Computed values

| Compound | Symmetry | Method | avg. imaginary dielectric constant from band-to-band transitions (800–2500 nm) | Average C_abs/V of a small sphere in water (λ = 700–1350 nm) [μm² per μm³] | Average C_abs/V of a small sphere in water (λ = 400–700 nm) [μm² per μm³] |
|---|---|---|---|---|---|
| Na2Au2Zn | I4/mmm | r2SCAN | 0.1 | 32.7 | 6.3 |